We ran DFT-LDA on Mg2Au4Se5S3 (space group P1) (remark: doubtful: it includes the strain energy of another functional's geometry) and found that its energy of mixing from MgAu2Se4 and MgAu2S4 in the I41/a structure is 4.344 meV/atom.